{"compound": "KNbSe3", "space_group": "R-3", "method": "r2SCAN meta-GGA", "lowest optical phonon at the zone centre (negative if imaginary) [cm⁻¹]": 50.54, "mean electronic relative permittivity": 8.316, "long-wavelength refractive index (mean over directions)": 2.884}
{"compound": "PH₂F₃", "space_group": "Cmcm, No. 63", "system": "at 1.5 GPa", "method": "HSE06+D3", "lowest optical phonon at the zone centre (negative if imaginary) [cm⁻¹]": -35.43}
{"compound": "tiemannite (mercuric selenide)", "system": "+1% biaxial strain in the (110) plane", "method": "DFT (PBEsol)", "lowest optical phonon at the zone centre (negative if imaginary) [cm⁻¹]": 120.2}
{"compound": "HgCd₃S₃Se", "space_group": "R3m, No. 160", "system": "on the lattice of HgZn3S3Se", "method": "r2SCAN meta-GGA", "lowest optical phonon at the zone centre (negative if imaginary) [cm⁻¹]": -33.93}